Simulation summary

DFT (PBEsol) run on MgZnO2 (P3m1) (remark: doubtful: it includes the strain energy of another functional's geometry) finished: E − E(Cmmm, form 1) = -28.92 meV per atom